{"formula": "RuAl", "sg": "R-3m", "xc": "PBE", "ρ0 × λ (∥ c) [10⁻¹⁶ Ω m²]": 5.612}
{"formula": "TiHfSe4", "sg": "P-3m1", "xc": "optB88-vdW", "c33 [GPa]": 37.59, "c44 [GPa]": 11.29, "Poisson's ratio (Hill)": 0.231}
{"formula": "Al2CaGe2 (10-11) surface", "sg": "P-3m1", "case": "film thickness 9.7 Å", "xc": "PBEsol", "workfunction [eV]": 4.2}
{"formula": "Co2Pd3CrO6 (010) surface", "sg": "C2/m", "case": "film thickness 12.8 Å", "xc": "PBEsol", "net spin moment [μB/atom]": 0.3}
{"formula": "Sn2S2SeTe", "sg": "P1", "case": "As-on-S substitution (As_S) (site 4 of 4), 1 of 8 replaced", "xc": "optB88-vdW", "DOS within ~0.4 eV of EF [states/eV per atom]": 0.268}
{"formula": "InSc2N3", "sg": "Immm", "case": "neutral antisite Sc on the In sublattice (Sc_In), vs. pure elements, 30 atoms/cell", "xc": "revPBE", "remark": "doubtful: it includes the strain energy of another functional's geometry", "E_f [eV]": -4.8}
{"formula": "VMoSTe3", "sg": "P3m1", "case": "neutral antisite Mo on the vanadium sublattice (Mo_V), vs. pure elements, 24 atoms/cell", "xc": "PET-OMat-S (machine-learned potential)", "remark": "doubtful: it includes the strain energy of another functional's geometry", "E_f [eV]": 0.3}
{"formula": "CdCl2", "sg": "R-3m", "case": "nanosheet, 4 layers thick", "xc": "PBE+D3(BJ)", "cleavage energy Ecl [J/m2]": 0.2}
{"formula": "SnGeS4", "sg": "P3m1", "case": "neutral Sn-site vacancy (V_Sn), 24-atom supercell", "xc": "HSE06@PBE", "theoretical width of the largest electronic gap close to EF [eV]": 0.842, "theoretical gap between the highest occupied and lowest unoccupied levels [eV]": 0.842}
{"formula": "PdCo2", "sg": "I4/mmm", "xc": "MACE-MPA-0 (machine-learned potential)", "cell volume per atom [Å³/atom]": 13}
{"formula": "SrPbLa4O8", "sg": "Amm2", "xc": "PBE", "remark": "doubtful", "conduction-band effective mass [m_e]": 1.82}
{"formula": "Cs2ZrI6", "sg": "Fm-3m", "case": "(111) surface, 6.7 Å film", "xc": "HSE06@PBE", "theoretical lowest direct band-gap energy E_dir [eV]": 3.295}